* amorphous SiO2 with 4.1 OH per nm², reaction O-H* + Hf(OiPr)4 → O-Hf(OiPr)3* + iPrOH (Hf(OiPr)4 = tetraisopropoxohafnium), 1.45 nm² cell, gas at 10 Pa: transition-state theory on HSE06-D3(BJ)//r²SCAN+rVV10 (remark: not checked against measurements; one patch of a glass that a learned potential made; the slab has a lower form) Arrhenius-form activation energy for release of the gaseous product from the surface at 250 °C 0.74 eV, common logarithm of k_des in s⁻¹ for the volatile product at 250 °C 10.5
* amorphous HfO2 with 6.7 OH per nm², reaction [C4H9S]* + HfI4 → I* + [C4H9S]HfI3 at a full inhibitor layer of butanethiol (bound by BuSH + OH* → C4H9S* + H2O; 3.3 per nm²), 1.19 nm² cell, gas at 10 Pa: transition-state theory on r²SCAN+rVV10 (remark: not checked against measurements; in the adsorbed product the ligand only bridges to the surface; one patch of a glass that a learned potential made; with estimated vibrations) Arrhenius-form activation energy for release of the gaseous product from the surface at 250 °C 0.89 eV, log10 of the frequency factor for desorption of the gaseous product in s⁻¹ at 250 °C 20.6, common logarithm of k_des in s⁻¹ for the volatile product at 250 °C 12.0
* non-crystalline Si3N4 with 4.3 surface NH2 and 4.3 surface NH per square nanometer, reaction [C2H2N3]* + HfCl4 → Cl* + [C2H2N3]HfCl3 at a full inhibitor layer of 1,2,4-triazole (bound by triazole + NH2* → C2H2N3* + NH3; 3.4 per nm²), less one molecule per cell,, 1.16 nm² cell, gas at 10 Pa: transition-state theory on rev-vdW-DF2//r²SCAN+rVV10 (remark: not checked against measurements; its edge-sharing tetrahedra may be unusually reactive; one patch of a glass that a learned potential made; the slab has a lower form; with estimated vibrations) Arrhenius-form activation energy for release of the gaseous product from the surface at 250 °C 0.68 eV, common logarithm of k_des in s⁻¹ for the volatile product at 250 °C 11.5
* amorphous Al2O3 with 7.2 OH per nm², reaction O-H* + MoO2Cl2 → O-MoO2Cl* + HCl at a full inhibitor layer of 1,2,4-triazole (bound by triazole + OH* → C2H2N3* + H2O; 2.7 per nm²), 1.11 nm² cell, gas at 10 Pa: transition-state theory on optB88-vdW//r²SCAN+rVV10 (remark: not checked against measurements; one patch of a glass that a learned potential made; the slab has a lower form; with estimated vibrations) Arrhenius-form activation energy for release of the gaseous product from the surface at 400 °C 0.32 eV, common logarithm of k_des in s⁻¹ for the volatile product at 400 °C 12.7
* clean W(110) surface, reaction [C2H5O]* + MoOCl4 → Cl* + [C2H5O]MoOCl3 at a full inhibitor layer of ethanol (bound by EtOH → C2H5O* + ½ H2; 6.7 per nm²), 1.48 nm² cell, gas at 10 Pa: transition-state theory on r²SCAN+rVV10 (remark: not checked against measurements; each molecule is taken to wait as the bound ion; other bonds change too; with estimated vibrations) Arrhenius-form activation energy for release of the gaseous product from the surface at 400 °C 1.66 eV, log10 of the frequency factor for desorption of the gaseous product in s⁻¹ at 400 °C 19.3, common logarithm of k_des in s⁻¹ for the volatile product at 400 °C 6.9
* OH-terminated amorphous Ta2O5 (4.7 OH nm⁻²), reaction O-H* + Ru(EtCp)(NC4H4) → O-Ru(EtCp)* + pyrrole (Ru(EtCp)(NC4H4) = (ethylcyclopentadienyl)(pyrrolyl)ruthenium), 1.27 nm² cell, gas at 10 Pa: transition-state theory on rev-vdW-DF2//r²SCAN+rVV10 (remark: not checked against measurements; one patch of a glass that a learned potential made; the slab has a lower form) Arrhenius-form activation energy for release of the gaseous product from the surface at 250 °C 0.90 eV, common logarithm of k_des in s⁻¹ for the volatile product at 250 °C 8.7
* amorphous TiO2 with 4.1 OH per nm², reaction O-H* + Hf(OiPr)4 → O-Hf(OiPr)3* + iPrOH (Hf(OiPr)4 = tetraisopropoxohafnium), 1.46 nm² cell, gas at 10 Pa: transition-state theory on r²SCAN+rVV10 (remark: not checked against measurements; includes a surface proton's move; one patch of a glass that a learned potential made; the path is probably at a poor site) Arrhenius-form activation energy for release of the gaseous product from the surface at 250 °C 0.95 eV, log10 of the frequency factor for desorption of the gaseous product in s⁻¹ at 250 °C 17.9, common logarithm of k_des in s⁻¹ for the volatile product at 250 °C 8.7